ZrTe5 (zirconium pentatelluride) in Cmcm, -2% (001) biaxial strain / SCAN+rVV10 / atomic volume: 32.5 Å^3/atom
Li6PO5F in F-43m / PBEsol / atomic volume: 10.3 Å^3/atom